{"formula": "bare (111) face of copper", "case": "reaction [CH3S]* + Ru(tmm)(CO)3 → [CH3S]Ru(tmm)(CO)2* + CO (Ru(tmm)(CO)3 = tricarbonyl(trimethylenemethane)ruthenium) at a full inhibitor layer of methanethiol (bound by MeSH → CH3S* + ½ H2; 6.1 per nm²), 1.48 nm² cell", "xc": "r2SCAN+rVV10", "remark": "an unconfirmed saddle", "Bader charge of the reacting S atom at the transition state [e]": -0.37, "Bader charge of the reacting Ru atom at the transition state [e]": 0.85, "Bader charge of the reacting C atom at the transition state [e]": 1.14}